DFT results

low-density a-InGaZnO₄ (ρ = 5.53 g/cm³), O atom (neighbours Ga at 1.84 Å (which has 4 O), Zn at 1.98 Å (4 O), Zn at 1.99 Å (4 O), In at 2.28 Å (6 O)), quenched structure 8, no defects, broadening of 1 eV, energy axis shifted so the ZnO peak matches experiment by r2SCAN with half a core hole (remark: such values missed their lab check; a learned potential made the glass) → oxygen K-edge photoabsorption onset (defined by σ reaching 0.25 Mb) 532.57 eV, center of gravity of the O K-edge absorption from 528 to 548 eV 538.96 eV, 1st peak energy in O K-XANES (of 2 peaks) 534.7 eV, E_peak (O K-edge XAS, 2nd of 2 peaks) 538.7 eV
amorphous Ga-Zn oxide (Ga:Zn = 1:2), O atom (of a hydroxyl; neighbours Zn at 2.03 Å (which has 4 O), Zn at 2.12 Å (4 O), Zn at 2.13 Å (4 O); H at 0.972 Å; 0.97 Å from the defect) at interstitial H (charge +1; as a hydroxyl; nearest metals Zn at 2.5 Å, Zn at 2.5 Å, Zn at 2.5 Å, Zn at 2.9 Å and Ga at 2.9 Å), 1 eV broadening, energy scale calibrated to ZnO's measured peak by r2SCAN with a full core hole (remark: such values missed their lab check; a learned potential made the glass) → oxygen K-edge photoabsorption onset (defined by σ reaching 0.25 Mb) 533.65 eV, center of gravity of the O K-edge absorption from 528 to 548 eV 539.15 eV, 1st peak energy in O K-XANES (of 3 peaks) 535.8 eV, E_peak (O K-edge XAS, 2nd of 3 peaks) 538.6 eV, O K-edge XAS peak energy E_peak (3rd of 3) 544.2 eV
amorphous gallium-zinc oxide (1:5 Ga:Zn), random O atom, without defects by r2SCAN with a full core hole (remark: such values missed their lab check; a learned potential made the glass) → average O K-edge NEXAFS onset energy (22 sites each bonded to 1 Ga and 3 Zn, 0.25 Mb cross-section criterion, 1 eV broadening, aligned using the experimental ZnO peak) 532.43 eV, photon energy at which the O K-edge absorption cross-section rises to 0.25 Mb (mean of the 24 sites where the absorber is bonded to 4 Zn, 1 eV broadening, calibrated on the experimental ZnO peak) 532.10 eV, center of gravity of the O K-edge absorption from 528 to 548 eV (mean of 56 sites, 1 eV broadening, energy scale calibrated to the measured ZnO peak) 538.62 eV, centre of gravity of the oxygen K-edge X-ray absorption from 528 to 548 eV, with 1 eV broadening and the energy scale set by the measured ZnO peak, smallest of 56 site values 538.20 eV, centre of gravity of the oxygen K-edge X-ray absorption from 528 to 548 eV, with 1 eV broadening and the energy scale set by the measured ZnO peak, largest of 56 site values 539.12 eV, 1-standard-deviation spread in the center of gravity of the O K-edge absorption spectrum over 56 sites 0.22 eV
amorphous gallium-zinc oxide (1:1 Ga:Zn), O atom (of a hydroxyl; neighbours Zn at 1.94 Å (which has 4 O), Zn at 2.08 Å (4 O), Zn at 2.20 Å (4 O); H at 0.968 Å; 0.97 Å from the defect) at interstitial H (charge +1; as a hydroxyl; nearest metals Zn at 2.3 Å, Zn at 2.4 Å, Zn at 2.4 Å, Zn at 2.6 Å and Ga at 3.6 Å), broadening of 1 eV, energy axis shifted so the ZnO peak matches experiment by r2SCAN with half a core hole (remark: such values missed their lab check; a learned potential made the glass) → oxygen K-edge photoabsorption onset (defined by σ reaching 0.25 Mb) 533.96 eV, center of gravity of the O K-edge absorption from 528 to 548 eV 539.88 eV, 1st peak energy in O K-XANES (of 2 peaks) 537.7 eV, E_peak (O K-edge XAS, 2nd of 2 peaks) 541.3 eV